{"formula": "YIn", "sg": "R-3m", "xc": "PET-OMAD-S (machine-learned potential)", "G_Hill [GPa]": 22.86, "Young's modulus (Voigt–Reuss–Hill average) [GPa]": 60.74, "highest Γ-point phonon frequency of the simulation cell [cm^-1]": 162.0, "isotropic Poisson ratio (VRH)": 0.328, "speed of sound (longitudinal, polycrystalline) [km s⁻¹]": 3.668, "transverse wave speed c_T in a polycrystalline solid [km s⁻¹]": 1.854}
{"formula": "B2PSb", "sg": "R3m", "case": "+4.5% biaxial (11-20) strain at constant perpendicular cell length", "xc": "r²SCAN", "average nearest-neighbor distance [Å]": 2.084, "shortest P–neighbor distance in the first coordination shell [Å]": 1.994, "longest P–X distance (X = first-shell neighbor) [Å]": 2.207}
{"formula": "SrCaNBr", "sg": "P-3m1", "xc": "SG4", "Debye temperature Θ_D from the average sound velocity [K]": 330.2}
{"formula": "PbSi7C2Ge6", "sg": "Imm2", "case": "uniaxial strain ∥ [001]: -0.8%", "xc": "r²SCAN+rVV10", "calculated bandgap [eV]": 0.0}
{"formula": "CsMgTlF4", "sg": "I4mm", "xc": "HSE06", "calculated bandgap [eV]": 5.5}
{"formula": "ordered Sr0.8Ba0.2S", "sg": "I4/mmm", "xc": "HSE06", "calculated bandgap [eV]": 3.3}
{"formula": "Cd2HgZnS4", "sg": "R3m", "xc": "HSE06", "enthalpy of formation [eV per atom]": -0.7}
{"formula": "NaErO2", "sg": "I41/amd", "xc": "PBEsol", "enthalpy of formation [eV per atom]": -2.7}
{"formula": "Ti4AlAg3", "sg": "I4/mmm", "xc": "HSE06", "enthalpy of formation [eV per atom]": 0.1}
{"formula": "Be4HgS5", "sg": "R3m", "xc": "PBEsol", "remark": "without LO-TO splitting", "highest phonon wavenumber at q = 0 (without LO–TO splitting) [cm^-1]": 649}
{"formula": "RbMgSb", "sg": "P4/nmm", "xc": "PBEsol", "cell volume per atom [Å3/atom]": 33}
{"formula": "VTa2Nb2", "sg": "C2/m", "xc": "PET-OMAD-S (machine-learned potential)", "enthalpy of formation [eV per atom]": 0.0}
{"formula": "cubic ZrPt3", "xc": "vdW-DF2", "enthalpy of formation [eV per atom]": -1.0, "observed": "ZrPt3 (P63/mmc): formation enthalpy = -552 kJ/mol (298 K)"}
{"formula": "Y4NbV3Si4", "sg": "I-42m", "case": "lattice fixed to that of Sc4NbV3Si4", "xc": "PBEsol", "lowest ω_opt(Γ) (< 0 if imaginary) [cm^-1]": 122.7}
{"formula": "FrIrF6", "sg": "R-3", "xc": "PBEsol", "density of states N(E) averaged over approximately E_F ± 0.2 eV [states/eV per atom]": 0.986, "spin polarisation in the vicinity of the Fermi level [%]": -100, "G_Hill [GPa]": 4.52, "Young's modulus (Voigt–Reuss–Hill average) [GPa]": 11.63, "elastic stiffness constant C11 [GPa]": 16.75, "elastic stiffness constant C12 [GPa]": 4.56}
{"formula": "TiMo2N", "sg": "P4/nmm", "xc": "PET-OMAD-S (machine-learned potential)", "G_Hill [GPa]": 112.7, "Young's modulus (Voigt–Reuss–Hill average) [GPa]": 294.3, "elastic stiffness constant C11 [GPa]": 388.6, "elastic stiffness constant C12 [GPa]": 149.4, "elastic stiffness constant C13 [GPa]": 185.6, "elastic stiffness constant C33 [GPa]": 474.3}